CaYPd2Sn2 (space group #164) by r²SCAN -> ΔEf -0.88 eV/atom
CaGa4O7 (space group #15), uniaxial [100] strain of +0.8% by HSE -> theoretical Eg 4.44 eV
Pt7Cu (space group #225), [111] axis strained by +2%, remaining dimensions unchanged by MEAM (force field) -> energy relative to the unstrained structure 6.259 meV/atom, uniaxial normal stress (compression negative) 6.560 GPa
RbTeO4F (space group #2) by GGA-PBEsol -> ρ_calc 3.717 g/cm³, average nearest-neighbour interatomic distance 1.876 Å, cell length a 5.875 Å, b lattice parameter 6.471 Å, unit cell dimension c 7.330 Å, ⟨dNN⟩ (Te site, 3-fold coordination) 1.857 Å
HfWN (space group P4/nmm) by r²SCAN -> volume 13.2 Å3/atom
ScHf3C2Te2 (space group P-6m2) by HSE -> electronic DOS in a window of about ±0.4 eV centered on the Fermi energy 0.250 states/eV per atom
SrEu4Mg (space group #123) by HSE -> wavenumber of the lowest-lying optical phonon at the Brillouin zone centre (negative if imaginary) 30.10 cm⁻¹
TiAlO3 (space group #62), under biaxial strain of +3% in the (001) plane by GGA-PBEsol -> volume 9.3 Å3/atom
Nb3C (space group #63) by optB86b-vdW (remark: doubtful: it includes the strain energy of another functional's geometry) -> ΔEf -0.17 eV/atom
Ca8CoNi3 (space group #6) by GGA-PBEsol -> electronic DOS in a window of about ±0.4 eV centered on the Fermi energy 0.929 states/eV per atom, maximum atom-resolved spin moment 0.086 Bohr magnetons, spin polarization near the Fermi level -12.73 %
BaSeP2O8 (space group #12), -4.5% (001) biaxial strain, out-of-plane dimension fixed by HSE -> theoretical Eg 4.21 eV
diamond cubic Sn, sheared by +4.5% between the [001] and [110] axes by OFR2 -> theoretical Eg 0.00 eV [observed: unstrained Sn (α (gray tin), Fd-3m): band gap = 0.0 eV (zero-gap)]
Nb4Mn (space group #87) by PET-OMat-S (machine-learned potential) -> Hill-averaged shear modulus GH 28.01 GPa, Hill Young's modulus EH 79.84 GPa, elastic constant C11 222.3 GPa, elastic constant C12 166.0 GPa, elastic constant C13 139.9 GPa, elastic constant C33 269.4 GPa
TiTaNbCo (space group #216) by TM (remark: doubtful) -> mean magnitude of the group velocity on the Fermi surface 2.482 10⁵ m/s
KS (space group #194), initialized in the wurtzite phase by AM05 -> electronic DOS in a window of about ±0.2 eV centered on the Fermi energy 3.396 states/eV per atom, mean magnitude of the group velocity on the Fermi surface 0.687 10⁵ m/s
La2GeBr2 (space group #164) by r2SCAN+D3(BJ) -> ΔEf -1.87 eV/atom